- monoclinic Co$_4$Ni$_3$ (Cm, no. 8): PET-OMat-S (machine-learned potential) mean atomic volume 10.8 A^3/atom
- orthorhombic Si$_2$C$_3$ (Imma, no. 74): r2SCAN+D3(BJ)-ATM mean atomic volume 11.1 A^3/atom
- MnPt7Si2 (I4/mmm), -3% uniaxial strain along [001], other dimensions held: DFT (PBEsol) average nearest-neighbor distance 2.474 Å, minimum first-shell coordination distance d$_{min}$ of Mn 2.737 Å, longest Mn bond length in the first coordination shell 2.779 Å
- ZrNiSi (P63mc): PET-OMat-S (machine-learned potential) G$_{Hill}$ 90.96 GPa, VRH Young's modulus 227.0 GPa, C$_{11}$ 271.0 GPa, C$_{12}$ 100.4 GPa, C$_{13}$ 98.17 GPa, C$_{33}$ 222.3 GPa
- orthorhombic AgRu$_2$Al$_3$In (Amm2, no. 38), (001) plane strained biaxially by +3.6%, remaining dimensions unchanged: DFT (r2SCAN) calculated band gap 0.00 eV
- trigonal Mn$_2$RuC$_6$N$_6$ (P$\bar{3}$1m, no. 162): hybrid DFT (HSE06) calculated band gap 4.25 eV
- ScCoZn (Imma): SevenNet-0 (machine-learned potential) lowest optical-branch frequency at the BZ center (negative for an imaginary mode) 35.82 1/cm
- hexagonal Dy$_3$Li$_3$Si$_2$Ge (P$\bar{6}$2m, no. 189): hybrid DFT (HSE06) net magnetic moment μ 1.67 Bohr magnetons per atom
- tetragonal ordered WFe$_3$Si$_{0.5}$Ge$_{1.5}$ (I4mm, no. 107): DFT (PBEsol) ΔH$_f$ -0.16 eV atom⁻¹
- GaSb (Fm-3m): SG4 ΔH$_f$ 0.01 eV atom⁻¹; vs measured: GaSb (F-43m): formation enthalpy = -41.8 kJ/mol, or -0.217 eV/atom (298 K)
- orthorhombic Ti$_2$TaAl$_3$ (Cmmm, no. 65): PET-MAD-S 1.6 (machine-learned potential) mean atomic volume 16.2 A^3/atom
- ZnO (P3m1): DFT (r2SCAN) a-axis lattice constant 3.231 Å, c 13.14 Å, crystal density 5.688 g/cm3, average nearest-neighbor distance 1.975 Å; vs measured: ZnO (hexagonal (6mm), P63mc): density = 5.68 g/cm³ (single crystal)
- Cd4SSe3 (Pmm2): BLYP+D3(BJ) mean atomic volume 27.4 A^3/atom
- monoclinic CoNiSi$_2$ (P2$_1$, no. 4), +5.4% shear deformation between [010] and [001]: DFT (r2SCAN) DOS near E$_F$ (about ±0.2 eV) 0.390 states/eV per atom, E(ε) − E(0) 10.34 meV per atom, shear stress σ$_s$ 5.603 GPa
- trigonal Ag$_8$Cu (P$\bar{3}$m1, no. 164): EAM (force field) G$_{Hill}$ 32.01 GPa, VRH Young's modulus 87.39 GPa, C$_{11}$ 164.8 GPa, C$_{12}$ 86.29 GPa, C$_{13}$ 74.57 GPa, C$_{33}$ 169.1 GPa
- Cu3AsTe4 (Pmn21), +1.5% biaxial strain in the (001) plane: PET-OMat-S (machine-learned potential) mean atomic volume 27.7 A^3/atom